[r2SCAN + T-matrix and Boltzmann transport] 4H-SiC (P63mc), As on C's site, 4H polytype, hexagonal (h) C site, charge +1, no free-carrier scattering, 1e20 defects/cm³, 300 K, relaxation-time approximation (remark: this method missed its lab check on dopants that give free carriers; the defect's scattering is probably a little low): phonon frequency at 50% cumulative lattice thermal conductivity = 2.6 THz, MFP at the 50% point of the phonon thermal conductivity accumulation function = 1600 nm